Calculated properties

Crystal; System; Functional; Remark; Shortest Hf-O bond distance [angstrom]; Length of the longest hafnium–oxygen bond [angstrom]; Hafnium–nitrogen bond distance to the adsorbate [angstrom]
hydroxylated monoclinic HfO2(-111), with 2.3 terminal OH and 2.3 bridging OH per nm²; "surface Hf atom (bonded to 6 O, and to N of the adsorbate; 1.8 Å below the adsorbate-free surface's top heavy atom; one of 2 alike) beside the adsorbed product of the step O-Hf(C5H5)(NMe2)2* + O3 → O-Hf(NMe2)2(C5H5O3)* (earlier: HfCp(NMe2)3 binds at O-H and loses NMe2 as HNMe2), coverage 0.76 per nm²"; r2SCAN+rVV10; the product may have lower forms; 2.09; 2.28; 2.36